BaIrSiO6 (space group P312, No. 149) (cell parameters taken from BaIrGeO6) was studied in r2SCAN meta-GGA, where its mean nearest-neighbor separation equals 1.936 Å and its mean Si-site bond distance (CN = 6) equals 1.818 Å. TiCo2Al2 (space group R3m, No. 160) (-3% strain along [0001], no Poisson relaxation) was studied in DFT (PBEsol), where its mean nearest-neighbor separation equals 2.422 Å, its d_min(Co–first shell) equals 2.418 Å and its distance from cobalt to the furthest atom in its first coordination sphere equals 2.740 Å. PbBF5 (space group Pmn21, No. 31) (cell parameters taken from BaBF5) was studied in r2SCAN meta-GGA, where its mean nearest-neighbor separation equals 1.680 Å and its mean Pb-site bond distance (CN = 11) equals 2.813 Å. Within DFT (PBEsol), Ir3PdNi4 (space group Pmm2, No. 25) (cell parameters taken from Co3PdNi4) is found to have a mean nearest-neighbor separation of 2.397 Å and a mean Ir-site bond distance (CN = 12) of 2.520 Å. BaSrFe2O6 (space group P4/mmm, No. 123) (sheared by +4.5% between the [001] and [100] axes) was studied in r2SCAN meta-GGA, where its mean nearest-neighbor separation equals 2.081 Å, its d_min(Ba–first shell) equals 2.739 Å and its distance from barium to the furthest atom in its first coordination sphere equals 2.853 Å. Fe3Co3Ni2 (space group P4mm, No. 99) (cell parameters taken from Fe3Co3Pt2) was studied in DFT (PBEsol), where its mean nearest-neighbor separation equals 2.491 Å and its mean first-shell distance at the Ni site equals 2.643 Å. CaLaPt2Ni6B2 (space group P6/mmm) (+2% biaxial strain in the (0001) plane, other dimensions held) was studied in r2SCAN meta-GGA, where its mean nearest-neighbor separation equals 2.288 Å, its d_min(La–first shell) equals 3.036 Å and its distance from lanthanum to the furthest atom in its first coordination sphere equals 3.036 Å. Within r2SCAN meta-GGA, MgTa2Pt4Zn (space group R-3m, No. 166) (cell parameters taken from MgHf2Pt4Zn) is found to have a mean nearest-neighbor separation of 2.663 Å and a mean Ta-site bond distance (CN = 8) of 2.788 Å. RaAg2SiS4 (space group I222, No. 23) (cell parameters taken from RaAg2SiSe4) was studied in r2SCAN meta-GGA, where its mean nearest-neighbor separation equals 2.415 Å and its mean S-site bond distance (CN = 2) equals 2.338 Å. In4Al2N3P3 (space group P3m1, No. 156) (cell parameters taken from In4Al2N3As3) was studied in r2SCAN meta-GGA, where its mean nearest-neighbor separation equals 2.230 Å and its mean P-site bond distance (CN = 4) equals 2.469 Å. Within r2SCAN meta-GGA, trigonal BaSi2 (space group P-3m1) (-3% uniaxial strain along [1-100], other dimensions held) is found to have a mean nearest-neighbor separation of 2.676 Å, a d_min(Si–first shell) of 2.383 Å and a distance from silicon to the furthest atom in its first coordination sphere of 2.412 Å. Within r2SCAN meta-GGA, GeSi8C (space group R3m, No. 160) (cell parameters taken from SnSi8C) is found to have a mean nearest-neighbor separation of 2.256 Å and a mean Ge-site bond distance (CN = 4) of 2.389 Å.